Calculated properties

mTASK gives Rb2PdI6 (space group I4/m) (remark: doubtful) a reciprocal of the direction-averaged inverse hole effective mass of 1.670 m0. HSE06 hybrid DFT gives ordered CdS₀.₅Se₀.₅ (space group #160) a calculated VBM–CBM gap of 1.66 eV. DFT-LDA gives a Ga_Ge center (site 1 of 3) in Pt₂Ni₁₂Ge₇ (space group #174) (substituted fraction x = 1/14) (remark: doubtful: it includes the strain energy of another functional's geometry) an energy of substitution of 0.10 eV. DFT-LDA predicts that a Ni_Al center (site 4 of 5) in ordered In₀.₃₇₅Al₀.₆₂₅P (space group #160) (substituted fraction x = 1/20) (remark: doubtful: the moment doesn't fit the electron count, so bands are partly filled on this k-mesh) has a calculated maximum bandgap in the neighbourhood of the Fermi energy of 0.825 eV and a calculated E_gap (HOMO-LUMO) of 0.000 eV. HISS gives a Zr_Mo center in alpha-MoB₂ (substituted fraction x = 1/18) a mean density of states in a window of roughly ±0.4 eV centred on EF of 0.370 states/eV per atom. MACE-MPA-0 (machine-learned potential) predicts that a Mn_Nb center in Nb₃Rh (space group #223) (substituted fraction x = 1/24) has an energy of substitution of 0.63 eV. r2SCAN meta-GGA gives Ge substituting for Si in hexagonal WSi2 (space group P6222) (1 in 18) an a-axis length of 4.592 Å, a cell parameter along the c axis of 6.620 Å, an average distance from the impurity site to the 10 nearest atoms of 2.645 Å and a relative variation of the volume per atom of 0.707 %. r2SCAN meta-GGA gives Ba₃Sr₂Ca (space group #65) a calculated VBM–CBM gap of 0.00 eV. HSE06 hybrid DFT gives CaZn₂GaSi (1 0 0) (space group #119) (8.0 Å slab) a calculated VBM–CBM gap of 0.00 eV. HSE06 hybrid DFT predicts that MnCo (space group Pmma) has a mean density of states in a window of roughly ±0.4 eV centred on EF of 0.495 states/eV per atom. DFT-LDA gives an atomically thin sheet of WReSe₄ a mean density of states in a window of roughly ±0.4 eV centred on EF of 0.389 states/eV per atom. vdW-DF-C09 gives Mn₆FeCo₅ (0 0 1) (space group #71) (11.9 Å slab) a vacuum work function of 4.67 eV. PBEsol+D3(BJ) gives SrSbAsO₆ (11-20) (space group #149) (7.7 Å slab) an ionization potential of 7.06 eV. DFT (PBEsol) gives MnFe₆Al₅ (space group #65) a mean atomic volume of 11.3 Å^3/atom. DFT (PBEsol) predicts that the (110) surface of HfFe2Ge (space group Fm-3m) (12.5 Å film) has a calculated VBM–CBM gap of 0.00 eV. r2SCAN meta-GGA predicts that the (010) surface of MgIn2 (space group Cm) (10.0 Å film) has a vacuum work function of 3.75 eV.